Simulation summary

transition-state theory on ωB97M-V//r2SCAN+rVV10 gives MoO2Cl2 adsorbed on a full inhibitor layer of acetic acid (bound by AcOH + OH* → C2H3O2* + H2O; 4.1 per nm²) on amorphous MoO₃ with 4.1 × 10¹⁴ OH/cm² (model of Mo native oxide) (surface cell area 1.46 nm², p = 10 Pa) (remark: not checked against measurements; a structure isn't fully relaxed; one patch of a glass that a learned potential made; the reference layer relaxed to a lower form; with estimated vibrations) a log10 of the equilibrium fractional coverage by the intact molecule, ignoring reactions (400 °C) of -8.5.